Calculated properties

crystal & symmetry & case & functional & result & observed \\
\hline
Al2SiO5 & Pnnm & - & DFT (LDA) & calculated largest eigenvalue gap in the neighborhood of the Fermi level 4.727 eV; calculated energy gap between occupied and unoccupied states 4.727 eV & band gap 9.2 eV (andalusite, 300 K, normal-incidence specular reflectance) \\
AlGa$_{5}$N$_{6}$ & Cm, no. 8 & V$_{Ga}^{0}$ (site 4 of 5), calculated in a cell of 36 atoms & HSE06@PBE & calculated largest eigenvalue gap in the neighborhood of the Fermi level 1.314 eV; calculated energy gap between occupied and unoccupied states 0.492 eV; net spin magnetic moment per cell 3 μB; maximum spin magnetic moment on a single atom 0.229 μB & - \\
ordered In$_{0.5}$Ga$_{0.5}$AlO$_{3}$ & Cm, no. 8 & P$_{O}$ (next to 2 Al, 1 Ga and 1 In), substituted fraction x = 1/18 & HSE06@PBE & calculated largest eigenvalue gap in the neighborhood of the Fermi level 1.421 eV; calculated energy gap between occupied and unoccupied states 1.118 eV; net spin magnetic moment per cell 1 μB; maximum spin magnetic moment on a single atom 0.240 μB & - \\
SnSiGeO$_{6}$ & P1, no. 1 & V$_{O}^{0}$ (site 5 of 6), calculated in a cell of 27 atoms & hybrid DFT (HSE06) & calculated largest eigenvalue gap in the neighborhood of the Fermi level 4.377 eV; calculated energy gap between occupied and unoccupied states 4.377 eV & - \\
BeTeO$_{4}$ & I$\bar{4}$, no. 82 & In$_{Be}$, substituted fraction x = 1/5 & DFT-PBEsol & calculated largest eigenvalue gap in the neighborhood of the Fermi level 2.268 eV; calculated energy gap between occupied and unoccupied states 0.000 eV & - \\
ordered ZnS$_{0.5}$Te$_{0.5}$ & R3m, no. 160 & - & HSE06@PBE & calculated largest eigenvalue gap in the neighborhood of the Fermi level 1.035 eV; calculated energy gap between occupied and unoccupied states 1.035 eV & ZnS0.5Te0.5 (alloy): band gap 2.36 eV \\
Al5PAs4 & P1 & neutral As interstitial, 30-atom cell & PBE+rVV10L & calculated largest eigenvalue gap in the neighborhood of the Fermi level 0.362 eV; calculated energy gap between occupied and unoccupied states 0.000 eV & - \\
CdSbS$_{2}$Br & C2/m, no. 12 & Se$_{Br}$, dopant: Se, 25% & DFT (LDA) & calculated largest eigenvalue gap in the neighborhood of the Fermi level 1.138 eV; calculated energy gap between occupied and unoccupied states 0.000 eV & - \\
ordered Ge$_{0.4}$Si$_{0.6}$ & Imm2, no. 44 & Ge$_{Si}^{0}$ (site 4 of 6), calculated in a cell of 30 atoms & DFT-PBEsol & calculated largest eigenvalue gap in the neighborhood of the Fermi level 0.307 eV; calculated energy gap between occupied and unoccupied states 0.307 eV & - \\
InAlN2 & P3m1 & under +1% of biaxial strain in the (0001) plane (on the ordered crystal's own axes) & DFT-PBEsol & calculated largest eigenvalue gap in the neighborhood of the Fermi level 0.960 eV; calculated energy gap between occupied and unoccupied states 0.960 eV & Al0.5In0.5N (alloy, wurtzite, P63mc): optical gap 2.56 eV (film, sputtered on sapphire, degenerate n-type 10^20-10^21 cm-3, Burstein-Moss shifted) \\
aluminium arsenate & I$\bar{4}$, no. 82 & - & PBE0@PBE & calculated largest eigenvalue gap in the neighborhood of the Fermi level 7.163 eV; calculated energy gap between occupied and unoccupied states 7.163 eV & - \\
GaInScN$_{3}$ & P3m1, no. 156 & - & DFT-PBE & calculated largest eigenvalue gap in the neighborhood of the Fermi level 1.672 eV; calculated energy gap between occupied and unoccupied states 1.672 eV & - \\
lithium indium ditelluride & P3m1, no. 156 & - & hybrid DFT (HSE06) & calculated largest eigenvalue gap in the neighborhood of the Fermi level 0.729 eV; calculated energy gap between occupied and unoccupied states 0.729 eV & LiInTe2 (tetragonal, I-42d): band gap 1.5 eV (direct) \\
hafnium disulphide & - & freestanding sheet & hybrid DFT (HSE06) & calculated largest eigenvalue gap in the neighborhood of the Fermi level 2.126 eV; calculated energy gap between occupied and unoccupied states 2.126 eV & - \\
ordered W$_{0.8}$Mo$_{0.2}$SSe & Cm, no. 8 & S$_{Se}^{0}$ (site 4 of 5), calculated in a cell of 30 atoms & GFN1-xTB (tight binding) & calculated largest eigenvalue gap in the neighborhood of the Fermi level 1.464 eV; calculated energy gap between occupied and unoccupied states 1.464 eV & - \\
SnSe2 & - & Zr substituting for Sn in a sheet, 1 in 12 & hybrid DFT (HSE06) & calculated largest eigenvalue gap in the neighborhood of the Fermi level 1.244 eV; calculated energy gap between occupied and unoccupied states 1.244 eV & - \\